crystal & space group & method & remark & energy of mixing from Mg3As2P4 and Zn3As2P4 in the P-43m structure [meV/atom] \\
\hline
MgZn$_{2}$As$_{2}$P$_{4}$ & P-42m & GGA-PBEsol & doubtful: it includes the strain energy of another functional's geometry & 0.610 \\